Computed values

HSE06+D3 predicts that Au2Y in I4/mmm has a volume of 20 Å³ per atom.